DFT results

Task: estimate the r²SCAN+rVV10 result for the TiO2-terminated (001) surface of tetragonal SrTiO3, bare before adsorbing 5.0 HCl per nm² (surface area of 1.21 nm² per cell) (remark: a rebuilt layer, which a real surface needn't reach; from a provisional projection).
Answer: ICOHP(H-O), mean for added H bonded to 1 O -9.05 eV and mean ICOBI per H–O bond, added H with 1 O neighbors 0.74